Simulation summary

Within r2SCAN meta-GGA, BCCl2NSr3 (Pnma, No. 62) is found to have a bulk modulus divided by modulus of rigidity of 3.60, a longitudinal wave speed cL of 4.37 km/s, a shear sound velocity of 1.97 km/s, a mean acoustic wave velocity of 2.22 km/s, a θD of 237 K and a minimal lattice thermal conductivity (k_min) of 0.59 W/(m K).
Within r²SCAN+rVV10, BiCa3Te (Cmce, No. 64) is found to have a ΔHf of -1.25 eV/atom.
CaPb3Cl4F4 (P4mm) was studied in r²SCAN shifted to the HSE06 gap+SOC, where its refractive index extrapolated to infinite wavelength equals 2.03, its optical dielectric constant equals 4.11, its 589 nm refractive index equals 2.09, its long-wavelength Δn equals 0.091, its Δn at 589 nm equals 0.106 and its Abbe number equals 24.
CoO7P2Zn (P2_1/c, No. 14) was studied in r²SCAN+U, where its average QTAIM charge of Zn equals 1.46 e, its average QTAIM charge of Co equals 1.51 e, its average QTAIM charge of P equals 3.89 e and its average QTAIM charge of O equals -1.54 e.
Within r2SCAN meta-GGA, Pd8Ti2Zn (C2/m, No. 12) is found to have a Ti-site Vzz of -0.91 ×10²¹ V/m², an asymmetry parameter η of the Ti EFG tensor of 0.28, a Ti quadrupolar coupling constant CQ (absolute value) of 5.44 MHz, a highest zero-field quadrupole resonance frequency of the Ti nuclei of 1.16 MHz, a Zn-site Vzz of -2.61 ×10²¹ V/m² and an asymmetry parameter η of the Zn EFG tensor of 0.16.
Within r2SCAN meta-GGA, Sr2NbN3 (Cmc21) is found to have a bulk modulus divided by modulus of rigidity of 2.77, a longitudinal wave speed cL of 5.36 km/s, a shear sound velocity of 2.65 km/s, a mean acoustic wave velocity of 2.97 km/s, a θD of 333 K and a minimal lattice thermal conductivity (k_min) of 0.84 W/(m K).
Within r2SCAN meta-GGA, AlCo2Ge (P4/mmm, No. 123) is found to have a density of states at the Fermi level of 0.29 per eV per atom.
AgCu4Zn5 (P4/mmm, No. 123) was studied in r2SCAN meta-GGA, where its 3d orbital population per Cu atom (occupied states) equals 9.8, its occupied Cu 3d band centre relative to EF equals -3.42 eV, its 4d orbital population per Ag atom (occupied states) equals 9.9, its occupied Ag 4d band centre relative to EF equals -5.38 eV, its 3d orbital population per Zn atom (occupied states) equals 10 and its occupied Zn 3d band centre relative to EF equals -7.76 eV.
Within r2SCAN meta-GGA, BaNp3O12Tl2 (R-3m, No. 166) is found to have a total spin magnetic moment with spin-orbit coupling of 0.91 μB per formula unit.
Within r2SCAN meta-GGA, RhPdZn2 (P4/mmm) is found to have a width of the hyperbolic frequency range of 0.00 eV and an average interband dielectric loss factor ε″ over the 800–2500 nm band of 20.
KO12Rb4U3 (Im-3m, No. 229) was studied in r2SCAN meta-GGA, where its total spin magnetic moment with spin-orbit coupling equals 0.00 μB per formula unit.
Sc2Hf2Ag (I4/mmm) was studied in r2SCAN meta-GGA, where its ρ × λ (worst axis) equals 20.8 ×10⁻¹⁶ Ω m² and its transport spin polarization Pt equals -5 %.
Cr2O8Sr3Y (P1, No. 1) was studied in HSE06 hybrid DFT, where its calculated minimum direct energy gap equals 2.09 eV.
AuYZn4 (P-6m2, No. 187) was studied in r2SCAN meta-GGA, where its volume equals 17.3 Å³/atom.
NiGeF4 (Pmn21) was studied in r²SCAN+U, where its calculated change in band gap per unit volumetric strain equals 1.66 eV, its calculated direct band gap deformation potential ∂Eg,dir/∂ln V equals 1.54 eV and its fractional change in magnetic moment per fractional change in volume equals 0.01.
half-Heusler AuErSn (F-43m, No. 216) was studied in GW (G0W0 from HSE06) (remark: 4f levels left out), where its calculated minimum direct energy gap equals 1.39 eV, its QP weight at the VBM equals 0.79 and its Z_CBM equals 0.79.
Within r2SCAN meta-GGA, Al3Ba4Si (Pmm2, No. 25) is found to have a magnetic moment per atom of 0.00 Bohr magnetons per atom.
CrHfSi2 (Pbam, No. 55) was studied in r2SCAN meta-GGA, where its average QTAIM charge of Hf equals 1.51 e, its average QTAIM charge of Cr equals 0.26 e and its average QTAIM charge of Si equals -0.89 e.
MnRhSn (P63/mmc) was studied in r2SCAN meta-GGA, where its average Bader volume of Mn equals 12.4 Å3, its average Bader volume of Rh equals 19.4 Å3 and its average Bader volume of Sn equals 18.0 Å3.
Ca2NbO6Y (P2_1/c, No. 14) was studied in r2SCAN meta-GGA, where its b-axis electron effective mass equals 1.0 m_0, its effective mass of electrons at an angle of 12° to the crystallographic a axis equals 1.3 m_0 and its electron mass 12° off the ab-plane normal equals 1.4 m_0.
Within r2SCAN meta-GGA, ordered Mg0.8Zn0.2Pd3 (P4/mmm, No. 123) is found to have a density of states at the Fermi level of 0.93 per eV per atom.
KNpO6Ta (Imma, No. 74) was studied in r2SCAN meta-GGA, where its absolute local spin moment on Np including SOC equals 0.94 μ_B.
NaSe2Y (R-3m, No. 166) was studied in r²SCAN+rVV10, where its average Bader volume of Na equals 9.5 Å3, its average Bader volume of Y equals 15.1 Å3 and its average Bader volume of Se equals 38.1 Å3.
Within r2SCAN meta-GGA, Ba4MgGe2N6 (Fddd) is found to have a m*h,b of 1.5 m_0, a hole effective mass along the a axis of 3.8 m_0 and a hole mass parallel to the c-axis of 7.8 m_0.
Within r2SCAN meta-GGA, Au2ZnZr (Pmmn, No. 59) is found to have a ρ × λ (worst axis) of 14.1 ×10⁻¹⁶ Ω m².
Within r2SCAN meta-GGA, BaNp2O7Rb2 (I4/mmm, No. 139) is found to have a mh (∥ ab) of 1.7 m_0.
Within r2SCAN meta-GGA, Ag2Ga8Pd3 (P2/m, No. 10) is found to have an Ag-site Vzz of 3.59 ×10²¹ V/m² and an asymmetry parameter η of the Ag EFG tensor of 0.03.
Within HSE06 hybrid DFT, CaCs4F12Ni3 (R-3m, No. 166) is found to have a calculated minimum direct energy gap of 6.34 eV.
Within HSE06 hybrid DFT, Ba2InSe5Sm (Cmc2_1, No. 36) (remark: 4f levels left out) is found to have a calculated minimum direct energy gap of 1.97 eV.
Within r²SCAN+rVV10 shifted to the HSE06 gap, C10H11CoNO8 (P21) is found to have a photon energy at which the direct absorption coefficient reaches 1 μm⁻¹ of 3.47 eV, a calculated optical absorption onset relative to Eg of 0.00 eV, a photon energy at which the direct absorption coefficient reaches 10 μm⁻¹ of 5.08 eV, an α at 589 nm (direct transitions only) of 0.00 per μm and a photovoltaic efficiency limit of a 0.5 μm film from direct optical transitions of 0.9 %.
AgCa6Mg5 (Cmmm, No. 65) was studied in r2SCAN meta-GGA, where its absorption cross section per unit volume of a small sphere in water from 400 to 700 nm equals 38 μm²/μm³ and its absorption cross section per unit volume of a small sphere in water from 700 to 1350 nm equals 6.9 μm²/μm³.
BiPt2Te3 (P-3m1, No. 164) was studied in r²SCAN+rVV10, where its L* (CIELAB colour) equals 81, its a* (CIELAB colour) equals -1, its CIELAB b* equals -1 and its metric chroma C*ab equals 1.